Within PBEsol, cubic zinc-blende ZnS with 4.17% of the cations substituted by Cd (zero external stress, random alloy modelled by one Zn46Cd2S48 SQS) (remark: not checked against measurements) is found to have a lattice constant a of 5.375 Å. Within r2SCAN, an O atom (bonded to 2 In and 2 Ga; 3.27 Å from the defect) at an O vacancy (charge 0; the missing O was bonded to 2 In and 2 Ga; nearest metals Ga at 1.6 Å, In at 1.8 Å, In at 2.5 Å, Ga at 2.8 Å and Zn at 2.9 Å) in non-crystalline In–Ga–Zn oxide with [In]:[Ga]:[Zn] = 2:3:1 (remark: such values missed their lab check; a learned potential made the glass) is found to have a quadrupole coupling C_Q of ¹⁷O of 3.09 MHz and a field-gradient asymmetry η of 0.47. Cobalt on the silicon site in zincblende Si0.5Ge0.5 (an ordered alloy, charge -1, spin 1, about Cs symmetry, nucleus: Co with 4 Ge at 2.36 to 2.41 Å, part of the defect and with the most spin) was studied in PBEsol on HSE06 geometries (remark: not checked against measurements), where its quadrupole coupling eQVzz/h of ⁵⁹Co equals 45.6 MHz. The ligand transfer F* + Sn(acac)2 → acac* + SnF(acac), which hands acac to a top Mg atom (originally bonded to 5 F) on MgF2 (110) (lateral cell area of 1.58 nm²) was studied in rev-vdW-DF2//r2SCAN+rVV10 (remark: r2SCAN+rVV10 missed its lab check on barriers; a lower path may exist; crowded by its periodic images; the saddle may be that of another motion), where its activation barrier (from an intermediate) equals 0.84 eV, its transition-state energy (relative to the separated reactants) equals -0.57 eV and its reverse barrier (from an intermediate) equals 0.37 eV. Within r2SCAN on HSE06 geometries, a carbon–lithium defect pair (C_O–Li_i) in α-quartz silicon(IV) oxide (charge 0, spin 1/2, about C1 symmetry, nucleus: O with 2 Si at 1.60 Å, 2.79 Å from the atom with the most spin) is found to have a quadrupole coupling eQVzz/h of ¹⁷O of -5.43 MHz and a net spin on the atom (in its Voronoi cell) of 0.020 electrons. WC (P-6m2) (WC-type structure, under a constant hydrostatic pressure of 4 GPa, in tension along [0001], other stresses relaxed, stress and strain counted from the hydrostatic state) was studied in r2SCAN, where its transverse strain (perpendicular to the load and to [2-1-10], at 1% tensile strain) equals -0.2 %, its transverse strain (perpendicular to the load and to [2-1-10], at 2.5% tensile strain) equals -0.4 %, its transverse strain (perpendicular to the load and to [2-1-10], at 5% tensile strain) equals -0.8 %, its transverse strain (perpendicular to the load and to [2-1-10], at 7.5% tensile strain) equals -1.2 %, its transverse strain (perpendicular to the load and to [2-1-10], at 10% tensile strain) equals -1.6 % and its transverse strain (perpendicular to the load and to [2-1-10], at 12.5% tensile strain) equals -1.9 %. Within r2SCAN+rVV10 on rescaled rev-vdW-DF2 geometries, Br in place of one Ni atom 1.7 Å below the ferromagnetic Ni(100) surface (Br relaxes off the site) (remark: the same calculation in rev-vdW-DF2 missed its lab check on pure metals; metastable, as the impurity lies over 1 eV lower away from the site) is found to have a substitution energy (Br taken from gaseous HBr minus ½ H2, Ni returned to ferromagnetic solid Ni) of 2.89 eV and a segregation energy (from the like site 5.2 Å deep, negative if this site is favored) of -0.22 eV. A chlorine–magnesium defect pair (Cl_O–Mg_Al) in α-aluminum(III) oxide (R-3c) (charge +1, spin 1/2, about C1 symmetry, nucleus: Al with 6 O at 1.82 to 2.03 Å, 1.86 Å from the atom with the most spin) was studied in HSE06 (remark: this charge is never the stable one; the isotropic part lacks core polarization), where its isotropic ²⁷Al hyperfine coupling a equals -27.5 MHz and its axial ²⁷Al hyperfine coupling b (A∥ = a + 2b) equals 0.94 MHz. The band of the O-H stretch of OH bonded to Ga (one mode per cell) at the reacting site after the step O-SiH3* + H2O → O-SiH2(OH)* + H2 (earlier: SiH3(NiPr2) binds at O-H and loses NiPr2 as HNiPr2) on amorphous InGaZnO4 with 6.9 OH per nm² (1.2 nm² cell) was studied in PBEsol (remark: not checked against measurements; one small patch, and a learned potential made the glass; the product may have lower forms), where its infrared intensity (per cell, field normal to the surface) equals 2.5 km/mol. Within CCSD(T)//ωB97X-D3(BJ), the gas-phase dissociation TeMePh → TeMe + Ph (remark: not checked against measurements) is found to have a bond dissociation energy at 0 K of 2.70 eV. a cubic MgO (100) slab model (rock salt, Fm-3m, 7 cation layers, no substrate) (3×3 cell, bare, 1 Ba_Mg per 79 Å² cell, dopants in the second cation layer) was studied in one-shot HSE06 on r2SCAN+rVV10 orbitals and geometries (remark: not checked against measurements), where its solution energy (taking up rock-salt BaO and giving off rock-salt MgO) equals 5.077 eV per Ba. Within DD-r2SCAN, a substitutional gold atom in diamond-cubic germanium (lowest-energy configuration for each charge state) (remark: the spin is unsure) is found to have a relaxation volume (charge 0) of 4.6 Å³, a slope of the formation energy with tensile biaxial strain in the (001) plane (charge 0) of -28 meV/% and a slope of the formation energy with tensile strain under uniaxial stress along [110] (charge 0) of -14 meV/%. HF attack on a Si(OH)F2-OSiH3 cluster representing SiO2 with Si–O bond rupture in aqueous medium (explicit solvation by 2 further H2O, 1 mol dm⁻³ etchant, by an associative mechanism) was studied in ωB97M-V/SMD//B3LYP-D4 (remark: this method missed its lab check), where its Gibbs energy of the reactant complex relative to the separated reactants (25 °C) equals 19.7 kJ/mol, its Gibbs energy of the first transition state relative to the separated reactants (Si-F forms and H transfer, 25 °C) equals 35.4 kJ/mol, its Gibbs energy of the first intermediate relative to the separated reactants (adduct, 25 °C) equals 17.8 kJ/mol, its Gibbs energy of the second intermediate relative to the separated reactants (adduct, 25 °C) equals 26.5 kJ/mol, its Gibbs energy of the third transition state relative to the separated reactants (Si-O breaks, 25 °C) equals 31.8 kJ/mol and its Gibbs energy of the product complex relative to the separated reactants (25 °C) equals 28.5 kJ/mol. Within r2SCAN, AlP (F-43m) with Cd on 6.25% of the Al sites (1.5×10²¹ cm⁻³) (periodic array of neutral dopants, at the undoped r2SCAN lattice, no spin-orbit coupling) (remark: not checked against measurements) is found to have a Fermi level below the valence band edge of 0.157 eV and a Fermi level below the conduction band edge of 1.984 eV. Al(CH3)3I on the (101) face of Al/Cu-terminated θ-CuAl2 was studied in r2SCAN+rVV10//rev-vdW-DF2 (remark: the same calculation in rev-vdW-DF2 missed its lab check), where its formation energy (against Al(s), CH4(g), HI(g) and H2(g)) equals -0.28 eV. Within r2SCAN+rVV10, a C atom (in C5H2F6O2; bonded to O and 2 C, and to Si of the surface) of reacted hexafluoroacetylacetone (enol) (inserted into a surface Si-Si bond) on F-terminated Si(100)-(2×1) (one F per dimer atom) (adsorbed at an areal density of 0.85/nm²) (remark: other products may be lower) is found to have a bond length C-O of 1.43 Å, a shortest bond length C-C of 1.50 Å, a longest bond length C-C of 1.54 Å, a bond length C-Si (to the surface) of 1.96 Å and a height above the adsorbate-free surface's top heavy atom of 0.2 Å. The reaction O-H* + Zr(NMe2)4 → O-Zr(NMe2)3* + HNMe2 (first ligand exchange) on non-crystalline HfO2 with 6.7 surface OH per nm² (1.19 nm² slab cell) was studied in rev-vdW-DF2//r2SCAN+rVV10 (remark: r2SCAN+rVV10 missed its lab check on barriers; no saddle was found; one patch of a glass that a learned potential made; the barrier from the intact adsorbed state is unknown), where its overall barrier (largest rise from any state to a later one, desorption included) equals 0.72 eV. Within RPBE, Sc at the coincidence-site interface formed by joining Cu(111) to Ru(0001) (solute coverage 1 atom per 0.72 nm², 13:12 coincidence cell, 16.1° rotation, Ru strained -2.7% and -2.7%) (remark: not checked against measurements; an idealized interface, with no sites tried inside the Ru) is found to have a segregation energy from a substitutional site in bulk Cu (negative if bound) (most stable site) of -0.64 eV. Within r2SCAN+rVV10, the etch step (*N)3Si(OH) + H2O(g) + H2O(g) → (*N)2Si(OH)2 + *NH + H2O(g) (H2O breaking the Si-N back bond, with a second H2O as the proton's relay) on (10-10)-oriented β-Si3N4 covered by NH2 and NH species at respective areal densities of 4.5 and 4.5 per nm² (periodic slab with a lateral area of 1.32 nm²) is found to have a calculated gap of the thin slab with its surface states (before the step) of 4.22 eV, a calculated gap of the thin slab with its surface states (at the transition state) of 3.85 eV and a calculated gap of the thin slab with its surface states (after the step, with any gaseous product gone) of 3.95 eV. S diffusion along the coincidence interface of Ir(111) with Al-terminated α-Al2O3(0001) (matched at 3:1 surface cells, rotated by 30°, Al2O3 strained by -1.1% and -1.1%) was studied in r2SCAN (remark: this method missed its lab check; an idealized interface; the cell's two interfaces act on each other across the thin layer), where its migration barrier of the pair of substitutional S and a vacancy on Ir sites (along [-101]) equals 2.01 eV, its migration barrier of the pair of substitutional S and a vacancy on Ir sites (along [1-21]) equals 2.01 eV, its migration barrier of the S interstitial or interstitialcy (along [-101]) equals 1.18 eV and its migration barrier of the S interstitial or interstitialcy (along [1-21]) equals 1.18 eV. Within rev-vdW-DF2, the reaction Ru(Me-amd)2(CO)2* → Ru(Me-amd)2(CO)* + CO* on Al-terminated RuAl(100) precovered with 4.3 C2H5 per nm² (1.61 nm² cell, Me-amd: N,N'-dimethylacetamidinate) (remark: this method missed its lab check on clean surfaces' barriers; it binds differently on the clean surface) is found to have an energy of the transition state less that on the clean surface, both relative to the gas of 2.18 eV. perovskite-type CaTiO3 in which carbon replaces 1 of the titanium atoms in 8 formula units (zero stress, P1, pseudocubic a ≤ b ≤ c) was studied in PBEsol (remark: not checked against measurements; includes local shifts around the defects), where its mean polar displacement of Ti along a equals 0.027 Å, its mean polar displacement of Ti along b equals 0.031 Å and its mean polar displacement of Ti along c equals 0.077 Å. the surface reaction Si3H8(ads) + F(ads) → SiH3SiH2SiH2(ads) + HF(ads) on Si-terminated hexagonal MoSi2(10-11) was studied in optB88-vdW//rev-vdW-DF2 (remark: the same calculation in rev-vdW-DF2 missed its lab check; the surface itself rearranges), where its activation barrier from the separately adsorbed reactants equals 1.68 eV. Within r2SCAN+rVV10, the reaction W-O + NH3 → W-NH2 + H-O of one molecule with one W-O bond in WO3 glass (single 1.94 Å bond picked for low TS energy, attacked W 5-fold coordinated by O, leaving O 2-fold coordinated by W, bond angle at that O 105°) (remark: not checked against measurements; a learned potential made the glass; other bonds change too; its cells are open ones, with large voids; the search is unsure in glasses with a metal; counted from a lower form of the glass) is found to have an energy of the molecule beside the bond before it reacts (relative to the free gas and the empty glass) of -1.83 eV. indiffusion of atomic fluorine at the cobalt/silicon-terminated CoSi2(110) surface (F coverage 9.9 nm⁻² (8 per cell), least strongly bound atom, lowest-energy subsurface site at depth ≤ 2.15 Å → lowest-energy site at depth 2.15–4.3 Å, others stay on the surface) was studied in r2SCAN+rVV10 on rescaled rev-vdW-DF2 geometries (remark: not checked against measurements; the shallow and deep sites lie at nearly one depth; the layer reconstructs the surface, and other reconstructions may be lower), where its overall barrier (without zero-point energy) equals 0.61 eV. Within HSE06, V_O near the HfO2/GaN(0001) interface (HfO2/GaN interface #1 (Ga-polar, (0001)), 3.3 Å on the amorphous HfO2 side, bonded to 4 Hf, EF at the valence-band top of GaN, O2 molecules as reference) (remark: one site in one model; not checked against measurements) is found to have a formation energy (charge +1) of 3.52 eV and a formation energy (charge -1) of 10.35 eV. Silver on the hafnium site in 1T-hafnium(IV) sulfide was studied in DD-RSH-CAM (remark: a lower state may be missing), where its zero phonon line (electron capture at charge -1) equals 1.16 eV, its relaxation energy (electron capture at charge -1) equals 0.49 eV, its mean phonon energy (electron capture at charge -1) equals 28 meV, its lower bound on the Huang Rhys factor (electron capture at charge -1) equals 17.3, its classical barrier to nonradiative capture (electron capture at charge -1) equals 0.22 eV and its emission peak if radiative (electron capture at charge -1) equals 0.66 eV. The reaction B-N + HCl → B-Cl + H-N of one molecule with one B-N bond in sp²-bonded a-BN (product of attack at the B of one BN3 unit, on a typical 1.44 Å bond whose leaving N was shared by 3 B at 110° and 119° to it) was studied in r2SCAN+rVV10 (remark: the glass is a bond-switching model), where its distance from the attacked B to the leaving N equals 2.62 Å, its distance from the attacked B to the molecule's Cl equals 1.80 Å, its distance from the molecule's Cl to the transferred H equals 2.60 Å and its distance from the leaving N to the transferred H equals 1.02 Å. gaseous Co(tBu-dad)2 (name: bis(1,4-di-tert-butyl-1,4-diazabutadiene)cobalt) was studied in binary-encounter-Bethe (BEB) theory on Hartree-Fock orbitals with an ωB97M-V threshold (remark: not checked against measurements; its ionization threshold is unsure; spin-contaminated), where its electron-impact ionization rate coefficient (Maxwellian electrons, kT = 2 eV) equals 2.8e-15 m³/s, its electron-impact ionization rate coefficient (Maxwellian electrons, kT = 3 eV) equals 1.4e-14 m³/s, its electron-impact ionization rate coefficient (Maxwellian electrons, kT = 5 eV) equals 7.8e-14 m³/s and its electron-impact ionization rate coefficient (Maxwellian electrons, kT = 10 eV) equals 3.9e-13 m³/s. an O vacancy with added H near the interface of monoclinic HfO2(001) on amorphous SiO2 (5.9 Å into the monoclinic HfO2 from interface 1) was studied in r2SCAN (remark: one site in one model; the passivant doesn't stay bonded at the defect; its depth differs with its charge; not checked against measurements), where its binding energy (positive if bound) relative to interstitial H 4.7 Å into the monoclinic HfO2 (Fermi level at the VBM of monoclinic HfO2) equals -0.16 eV. Within collision-limit rate theory on ωB97M-V//ωB97X-D3(BJ), the gas-phase ligand exchange CuI + Al(CH3)2Cl → CuCl + Al(CH3)2I (remark: not checked against measurements; no saddle was found, and the real rate may be far lower; the pair may be trapped as a complex) is found to have a log10 of an upper bound on the rate constant in cm³ molecule⁻¹ s⁻¹ (100 °C, high-pressure limit) of -17.3, a log10 of an upper bound on the rate constant in cm³ molecule⁻¹ s⁻¹ (200 °C, high-pressure limit) of -15.6, a log10 of an upper bound on the rate constant in cm³ molecule⁻¹ s⁻¹ (300 °C, high-pressure limit) of -14.5 and a log10 of an upper bound on the rate constant in cm³ molecule⁻¹ s⁻¹ (400 °C, high-pressure limit) of -13.8. Ir(cyclo[C(CH2)CHCHCHCH])(cod) adsorbed on Ir(100) (cod: 1,5-cyclooctadiene) was studied in rev-vdW-DF2 (remark: an adsorbate's ring lies on the surface, and has nearly left its metal), where its net Bader charge on the adsorbate equals -0.07 e, its work function change on adsorption (one adsorbate per 1.86 nm²) equals -1.27 eV and its highest harmonic wavenumber of the adsorbate equals 3108 cm-1.